Calculated properties

In3As2Sb (space group P3m1), neutral Sb-on-In antisite (next to 4 As), 24-atom cell
functional: PBE+D3
calculated gap between filled and empty levels: 0.000 eV

PtSn$_2$S$_4$Se$_2$ (space group P3m1), tellurium on the selenium site (next to 3 Pt), substituted fraction x = 1/8
functional: PBE+D3(BJ)
calculated gap between filled and empty levels: 0.000 eV

W2S3Te (space group P-3m1), In substituting for W (next to 6 S), 25% In
functional: HSE06
calculated gap between filled and empty levels: 0.000 eV

ordered Ta$_{0.5}$Nb$_{0.5}$VO$_5$ (space group Pm), nitrogen on the oxygen site (site 10 of 10), doped with 10% nitrogen
functional: rev-vdW-DF2
calculated gap between filled and empty levels: 0.000 eV

ordered W$_{0.5}$Mo$_{0.5}$SSe (space group P3m1), neutral vacant molybdenum site, supercell size: 24 atoms
functional: HSE03
calculated gap between filled and empty levels: 0.027 eV
net spin moment of the cell: 0.000 μB
largest spin moment on one atom: 0.314 μB

In3GaP2As2 (space group Pm), neutral In-on-Ga antisite, 32-atom cell
functional: GGA-PBE
calculated gap between filled and empty levels: 0.027 eV

ordered CdSe$_{0.5}$Te$_{0.5}$ (space group R3m)
functional: GGA-PBEsol
calculated gap between filled and empty levels: 0.115 eV

FeAsCl (space group Pmn2$_1$), neutral vacant chlorine site, supercell size: 24 atoms
functional: GGA-PBEsol
remark: doubtful: the moment doesn't fit the electron count, so bands are partly filled on this k-mesh
calculated gap between filled and empty levels: 0.000 eV

ordered SnS$_{0.5}$Se$_{1.5}$ (space group P3m1), niobium on the tin site (next to 6 Se), substituted fraction x = 1/8
functional: PBE+D3(BJ)
remark: doubtful: the moment doesn't fit the electron count, so bands are partly filled on this k-mesh
calculated gap between filled and empty levels: 0.000 eV

ordered Sn$_{0.125}$Si$_{0.375}$Ge$_{0.5}$ (space group Cm)
functional: GGA-PBEsol
calculated gap between filled and empty levels: 0.087 eV

4H-Ge (space group P63/mmc), Al substituting for Ge (site 2 of 2), 1 in 32
functional: GGA-PBE
calculated gap between filled and empty levels: 0.000 eV

spinel ZnIn2O4 (space group Fd-3m), neutral F interstitial, 28-atom cell
functional: GGA-PBEsol
calculated gap between filled and empty levels: 0.000 eV

ordered Ge$_{0.25}$Si$_{0.75}$ (space group P3m1), neutral vacant germanium site (site 1 of 3), supercell size: 48 atoms
functional: GGA-PBE
calculated gap between filled and empty levels: 0.000 eV

ordered Si$_{0.125}$Ge$_{0.875}$ (space group Pmm2), neutral vacant germanium site (site 5 of 5), supercell size: 32 atoms
functional: rVV10
calculated gap between filled and empty levels: 0.000 eV

GaLiSSe (space group P3m1), neutral gallium self-interstitial, supercell size: 36 atoms
functional: GGA-PBEsol
calculated gap between filled and empty levels: 0.000 eV

InGaNAs (space group I212121), Al substituting for In, 1 in 8
functional: GGA-PBEsol
calculated gap between filled and empty levels: 0.000 eV